Calculated properties

## C1 Ge1 Si2 in #156, (112̄0)-oriented surface, 6.8 Å film
PET-MAD-S 1.6 (machine-learned potential) results
surface energy per unit area: 0.50 J m⁻²

## beta-Sn in I41/amd, (101) surface, 11.3 Å film
PW91 results
remark: doubtful: it includes the strain energy of another functional's geometry
surface energy per unit area: 0.37 J m⁻²
measured: Sn (I41/amd): mean surface energy = 0.685 J/m² (at the melting point)

## half-Heusler LiInSn, (1 1 0)-oriented surface, 7.1 Å film
MACE-MPA-0 (machine-learned potential) results
surface energy per unit area: 0.43 J m⁻²

## Fe2 Ni1 Pt1 in #47, (1 1 0)-oriented surface, 4.3 Å film
EAM (force field) results
surface energy per unit area: 2.13 J m⁻²